## CdSnO3 in R32, +0.75% uniaxial strain along [1-100]
PET-MAD-S 1.6+D3(BJ) (machine-learned potential) results
strain-induced change in total energy: 0.294 meV atom⁻¹
stress along the uniaxial loading direction (positive for tension): 1.026 GPa

## hexagonal LaGa₂ in P6/mmm, biaxially strained by -0.5% in the (0001) plane
revPBE+D3(BJ) results
density of states within about 0.2 eV of the Fermi energy: 0.500 states/eV per atom
mean Fermi speed: 5.142 10⁵ m/s
strain-induced change in total energy: 0.689 meV atom⁻¹
average in-plane stress (tensile positive): -0.933 GPa